DFT results

Crystal  Space group  Functional  Result
orthorhombic Mo₂CoRh₅  #38  r2SCAN meta-GGA  resistivity times mean free path along worst axis 22.0 ×10⁻¹⁶ Ω m²
cubic CuCo₄GaSe₈  #216  r2SCAN with spin–orbit coupling  valence split off energy 0.39 eV; valence spin splitting 0.00 meV; conduction spin splitting 0.00 meV